short-circuited Pt(111)/Hf₀.₅Zr₀.₅O₂(111)/Pt(111) capacitor with the film in the ferroelectric Pca2_1 phase, 6 cation planes thick, ordered alloy, fcc Pt strained to fit the film, abrupt single-domain model, polarization counted from cubic fluorite, with 1/2 O removed for each outermost cation at its top interface, polarized toward the top interface, at the interface that the polarization points toward by r2SCAN+rVV10 (remark: not checked against measurements; an electrode reconstructed) -> areal number density of film Hf to electrode Pt contacts 15.5 per nm², smallest interatomic separation between film-side Hf and electrode-side Pt 2.69 Å, interatomic distance averaged over Hf(film)···Pt(electrode) contacts 2.99 Å, areal number density of film Zr to electrode Pt contacts 15.5 per nm², smallest interatomic separation between film-side Zr and electrode-side Pt 2.75 Å, interatomic distance averaged over Zr(film)···Pt(electrode) contacts 3.03 Å